Ag5Br4F2 (C2/m)
functional: r2SCAN+rVV10
reflectance (450 nm): 13 %
reflectance (550 nm): 10 %
reflectance (633 nm): 8 %
reflectance (650 nm): 8 %

Eu3CdO (Pm-3m)
functional: r2SCAN+rVV10
absorption of a small sphere in water (400 to 700 nm): 29 μm²/μm³
absorption of a small sphere in water (700 to 1350 nm): 12 μm²/μm³

Ti2NiRh2 (Cmc21)
functional: r²SCAN
mean interband ε2 from 800 to 2500 nm: 50

K3Na(SeO3)2 (P-3m1)
functional: r²SCAN
elastic constant (C11): 68.2 GPa
elastic constant (C12): 24.4 GPa
elastic constant (C13): 17.7 GPa
elastic constant (C33): 49.3 GPa
elastic constant (C44): 11.0 GPa
elastic constant (C14): 1.6 GPa